Simulation summary

polar orthorhombic Hf0.5Zr0.5O2 (space group 29) with a cation-site Ge fraction of 6.25%, (001) film at 0% biaxial strain, one quasi-random Hf15Zr15Ge2O64 cell, single domain, axis 1 the long one and 3 along the polarization as counted from fluorite / LDA (remark: not checked against measurements) / C44: 85 GPa / C55: 80 GPa / C66: 120 GPa
amorphous InGaZnO_x (In/Ga/Zn molar ratio 1/2/1), Zn atom (bonded to 4 O; 3.40 Å from the defect) at an O vacancy (charge 0; the missing O was bonded to 1 In, 1 Ga and 1 Zn; nearest metals Ga at 1.6 Å, Zn at 1.8 Å, In at 2.0 Å, Zn at 3.4 Å and Ga at 3.5 Å) / HSE06 on r²SCAN geometries (remark: such values missed their lab check; a learned potential made the glass) / ⁶⁷Zn quadrupole coupling constant (C_Q): 16.6 MHz
amorphous HfO2 with 6.7 OH per nm², C atom (bonded to H, O and C) of intact adsorbed benzaldehyde, coverage 0.84 per nm² / r²SCAN ΔSCF on r²SCAN+rVV10 geometries (remark: its lab check passed, but had no case like this; one small patch, and a learned potential made the glass; less sure, as electrons probably drifted into a level that the hole pulls down) / C 1s XPS binding energy referred to the vacuum level of the surface before adsorption and calibrated to a single measured peak: 292.03 eV
wurtzite Al0.75Sc0.25N co-doped with Si on 8.33% of cation sites and C on 8.33% of anion sites, stress-free, one quasi-random Al32Sc12Si4C4N44 cell, single domain / r²SCAN+rVV10 / frozen-ion piezoelectric stress coefficient e33: -0.49 C/m2 / e33 − e33^(0), with e33^(0) the clamped-ion term: 2.91 C/m2 / clamped-ion elastic constant C33: 395 GPa
reaction SiClBr2(g) → SiClBr(g) + Br(g) / B2GP-PLYP-D3(BJ)//ωB97X-D3(BJ) (remark: not checked against measurements) / bond dissociation energy at 0 K: 2.19 eV
gaseous Nb(O)Me, name: methyloxoniobium / ωB97M-V//ωB97X-D3(BJ) / ground-state spin multiplicity (2S + 1): 3
bare C54-TiSi2(001), tricarbonyl(trimethylenemethane)ruthenium adsorbed, 1.57 nm² cell / r²SCAN+rVV10 (remark: not checked against measurements; the slab has a lower form) / E_ads of the molecule (negative = bound): -2.98 eV
ionization of the monoanion [WO2(C6H4O2)(OH)(H2O)]⁻ to the dianion [WO3(C6H4O2)(H2O)]²⁻ and H⁺ in aqueous media, ligand, in any protonation state: catecholate / PBE0-D3(BJ)/SMD//B3LYP-D4 with no outer waters and a literature proton hydration energy (remark: the same calculation in ωB97M-V/SMD missed its lab check; the method's mean absolute error on like measurements is 4.1 log units) / pKa (25 °C): 12.4
bare monoclinic ZrO2(-111), C atom (bonded to O and Mo; one of 5 alike) of intact adsorbed Mo(CO)6, coverage 0.75 per nm² / PBEsol ΔSCF on r²SCAN+rVV10 geometries (remark: its lab check passed, but had no case like this) / C 1s XPS binding energy referred to the vacuum level of the surface before adsorption and calibrated to a single measured peak: 291.92 eV
amorphous InGaZnO4 (cooled at 270 K/ps), O atom (bonded to 3 In at 2.07 to 2.13 Å), defect-free, quenched sample 1 / HSE06 on r²SCAN geometries (remark: such values missed their lab check; a learned potential made the glass) / electric quadrupole coupling constant C_Q of the O-17 nucleus: 5.01 MHz
2nd TS for Ge-O cleavage with OH⁻(aq) as the etching species and the GeCl(OH)2-OGeH3 cluster standing in for GeO2, 3 further explicit waters, etchant at 1 mol/L, associative path; at this point: 2 H transfers / B3LYP-D4/C-PCM / Ge-O bond distance (bond to the leaving group): 1.977 Å / unsigned wavenumber of the imaginary mode: 1022 cm⁻¹
the aqueous cleavage of the Si-Cl bond of SiH3-Cl by HF2⁻, 3 further explicit waters, etchant at 1 mol/L, associative path / ωB97M-V/SMD//B3LYP-D4 (remark: this method missed its lab check; no saddle was found, so a constrained structure stands in for it) / Eel(TS1, Si-F formation) − Eel(separated reactants): -17.5 kJ mol⁻¹ / Eel(TS2, Si–Cl cleavage) − Eel(separated reactants): -51.0 kJ mol⁻¹
N on O's site in amorphous In-Ga oxide (In:Ga = 1:5), at an O site originally bonded to Ga at 1.87 Å, Ga at 1.91 Å, Ga at 1.92 Å, Fermi level at the conduction band minimum, against ½N2 and ½O2 / HSE06 (remark: a learned potential made the glass; not checked against measurements, and a related check on crystals missed; one site in one model) / E_f (q = +1): 5.03 eV / E_f (q = -1): 3.61 eV
hydrogenated a-SiCN containing 39 atom % H (Si36N22C28H54 supercell), reaction Si-CH3 + CH3OH → Si-OCH3 + CH4 of one molecule with one Si-CH3 bond, at one 1.86 Å bond picked for a low product, with the attacked Si bonded to 1 H, 2 N and 1 C, and the leaving C to 3 H and 1 Si at angles of 105°, 107° and 120° to the bond / transition-state theory on r²SCAN+rVV10 (remark: not checked against measurements; the glass is a bond-switching model; may be several orders of magnitude too high; no tunnelling or back reaction) / lg k at 25 °C (rate constant k in s⁻¹, reactant molecule already beside the bond): -27.7 / log10(r/s⁻¹) for the per-bond rate r at 25 °C and an equilibrium gas pressure of 1 bar: -30.9
WNiP2 [P63/mmc], r2SCAN structure / PBEsol + Boltzmann transport with a constant relaxation time (remark: the same calculation in r2SCAN missed its lab check on Hall coefficients for a constant mean free path) / ordinary Hall coefficient R0 at 295 K in a weak field parallel to a (negative for electron-like carriers): 1.72 ×10⁻¹⁰ m³/C / ordinary part of the weak-field Hall coefficient at 295 K for H//c (RH < 0 if electron-like): -7.67 ×10⁻¹⁰ m³/C / direction-averaged ordinary low-field Hall coefficient RH at 295 K (negative for electrons): -1.41 ×10⁻¹⁰ m³/C
gas-phase reaction HfMe4 + H2O → HfMe3(OH) + CH4 / PBE0-D3(BJ) (remark: not checked against measurements) / ΔH(298 K) of reaction: -181.8 kJ mol⁻¹ / ΔS_rxn at 298 K and 1 bar: 5 J/(mol K)